Calculated properties

formula, case, theory, remark, net Ru loading per cycle at T = 100 °C [atoms/nm²], net Ru loading per cycle at T = 200 °C [atoms/nm²], net Ru loading per cycle at T = 400 °C [atoms/nm²]
"three-reactant thermal ALD of ruthenium on the Ru(0001) facet, with a RuH2(PF3)4 dose, then a NH3 dose, then a H2 dose", "doses: 10 Pa for 2 s then 100 Pa for 10 s then 100 Pa for 10 s, with 5 s purges", a mean-field microkinetic model on optB88-vdW//rev-vdW-DF2 (worse than guessing on published processes), "this model missed its lab check; unlimited, CVD-like growth from an endless supply of gas", 0.36, 0.29, 0.61